First-principles data

Crystal	System	Functional	Remark	net Bader charge of the adsorbate [e]	Adsorption-induced work function change [eV]	Harmonic ν_max of the adsorbate [cm⁻¹]
MoOF4 adsorbed on Mo(110) precovered with 10.7 CO per nm²	1.12 nm² cell	rev-vdW-DF2	a ligand has nearly left the adsorbed molecule	-0.43	-0.11	1028